DFT results

U-Pb compound UPb3 [Pm-3m]; DFT-r2SCAN; heat of formation: -0.14 eV per atom [measured: formation enthalpy -65.92 kJ/mol (AuCu3 type, 298.15 K)]
ZnMoO4 [P2/c]; r2SCAN+D4; heat of formation: -2.02 eV per atom [measured: ZnMoO4 (P-1): formation enthalpy -1139.7 kJ/mol]
BaPdTeO6 [P312]; r2SCAN+rVV10; heat of formation: -1.56 eV per atom
scandium indium oxide Sc3InO [Pm-3m]; DFT-r2SCAN; heat of formation: -1.61 eV per atom